DFT results

With PET-OMAD-S (machine-learned potential), we obtain for MgIr2Ga (P4/mmm) (+1.5% biaxial strain in the (100) plane) an atomic volume of 14 Å³ per atom.

Calculations on CaRuO4 (I41/a) (-1% biaxial strain in the (001) plane) with GGA-PBEsol yield an atomic volume of 13 Å³ per atom.

With r²SCAN, we obtain for SrYZn (I4/mmm) an atomic volume of 32 Å³ per atom.

With TM, we obtain for Cu7Si (Fm-3m) an atomic volume of 11 Å³ per atom.

Calculations on Nb2CoIr3 (R-3m) with AM05 yield an atomic volume of 15 Å³ per atom.

Calculations on Co7Al (Fm-3m) (+1.5% uniaxial strain along [001]) with GGA-PBEsol yield an atomic volume of 11 Å³ per atom.

With r²SCAN, we obtain for MgCaZn3O5 (Imm2) an atomic volume of 13 Å³ per atom.

Calculations on TiW3 (P4/mmm) with r²SCAN yield an atomic volume of 16 Å³ per atom.

Calculations on Pb3Sn2S4Se (R3m) (-1.6% biaxial strain in the (0001) plane) with GGA-PBEsol yield an atomic volume of 25 Å³ per atom.

With optB88-vdW, we obtain for LaHCl2 (P63/mmc) an atomic volume of 23 Å³ per atom.

Calculations on Na2CN2 (C2/m) with LDA yield an atomic volume of 12 Å³ per atom.

Calculations on TaMo (Fd-3m) with HSE yield an atomic volume of 17 Å³ per atom.

Calculations on ScNb2B6 (P6/mmm) with LDA yield an atomic volume of 9 Å³ per atom.

Calculations on BeIn2SnAs2P2 (C2) (at 3 GPa) with HSE yield an atomic volume of 23 Å³ per atom.

With PET-OMAD-S (machine-learned potential), we obtain for ordered Ba0.5Ca0.5Te (R-3m) an atomic volume of 36 Å³ per atom.

With GFN1-xTB (tight binding), we obtain for Ge2Si3C3 (P3m1) an atomic volume of 14 Å³ per atom.